DFT results

| Compound | Space group | Functional | Γ-point frequency of the computational cell's topmost phonon branch [cm⁻¹] | Alloy formation enthalpy from the I-4m2 parent compounds CaAuAgGe2 and CaAuAgSi2 [meV/atom] |
|---|---|---|---|---|
| monoclinic ordered CaAuAgSi0.5Ge1.5 | C2, #5 | PET-MAD-S 1.6 (machine-learned potential) | 359.4 | 0.011 |